When the reaction cyclo[CH2CH2CH2CHCH2CH2CHCH]* → cod* + H* on Ir(100) (cod: 1,5-cyclooctadiene) is calculated with rev-vdW-DF2 (remark: this method missed its lab check), the barrier height from the adsorbed reactant to the transition state is 0.43 eV.
We ran rev-vdW-DF2 on CH3CH(CH3)OH(ads) → CH3CH(CH2)OH(ads) + H(ads) on Rh(111) at a CH2CHCH2 precoverage of 3.0 nm⁻² (slab area 1.01 × 10⁻¹⁴ cm² per cell) (remark: this method missed its lab check on clean surfaces' barriers) and found that its barrier height from the adsorbed reactant to the transition state is 0.86 eV.
When the reaction Mo(N(CH3)2)4* → Mo(CH3NCH2)(N(CH3)2)3* + H* on Mo(321) precovered with 3.0 N(CH3)2 per nm² (slab area 1.67 × 10⁻¹⁴ cm² per cell) is calculated with RPBE//rev-vdW-DF2 (remark: the reactant is unbound in this method, so this means little), the barrier height from the adsorbed reactant to the transition state is 0.54 eV.